## gas-phase dissociative electron attachment e⁻ + tmeda → (CH3)2NCHCH2N(CH3)2 + H⁻, parent molecule: tetramethylethylenediamine
ωB97M-V//ωB97X-D3(BJ) results
remark: not checked against measurements
thermodynamic threshold (T = 0 K): 3.00 eV

## freestanding (11-20)-oriented film of wurtzite ZnO (P63mc, 10 cation layers thick), with 3 HF taken up on each face per 29 Å² cell
LDA on r²SCAN+rVV10 geometries results
remark: not checked against measurements; sensitive to the arrangement of H
vacuum-level difference ΔE_vac between the two sides (absolute value): 0.00 eV

## Si3H8 adsorbed on Si-terminated tetragonal MoSi2(112) precovered with 12.1 O per nm², 1.24 nm² cell
optB88-vdW//rev-vdW-DF2 results
remark: the same calculation in rev-vdW-DF2 missed its lab check on clean surfaces; the surface itself rearranges; the layer has a lower arrangement that the search missed; may include a further rebuilding of the surface; it binds differently on the clean surface
weakening of adsorption relative to the clean surface (positive if weaker): -0.28 eV

## amorphous indium gallium zinc oxide with an atomic ratio of In:Ga:Zn = 1:1:2, Ga atom (bonded to 5 O; 3.02 Å from the defect) at interstitial H (charge +1; as a hydroxyl; nearest metals Zn at 2.3 Å, Zn at 2.5 Å, Ga at 2.5 Å, In at 2.9 Å and Ga at 3.0 Å)
HSE06 on r²SCAN geometries results
remark: such values missed their lab check; a learned potential made the glass
⁷¹Ga quadrupole coupling constant (C_Q): 24.1 MHz